r2SCAN gives cubic CaLaB12 (Fm-3m) a shear modulus μ of 117 GPa, a Young's modulus of 286 GPa, a Poisson ratio (ν) of 0.22, a ρ of 3.60 g/cm^3, a bulk modulus of elasticity of 169 GPa and a universal anisotropy index A^U of 1.7. HSE06 predicts that K2PbMnI6 (R-3) has a largest magnitude of the magnetisation integrated over one Mn-centred atomic sphere of 4.62 μ_B. r2SCAN predicts that GeTaS2 (P63/mmc) has a reflectivity at 450 nm of 35 %, a reflectivity at 550 nm of 43 %, a reflectivity at 633 nm of 43 % and a reflectivity at 650 nm of 41 %. r2SCAN+rVV10 gives monoclinic NpSnCl5 (P21/m) an average electron effective mass of 1.90 mₑ.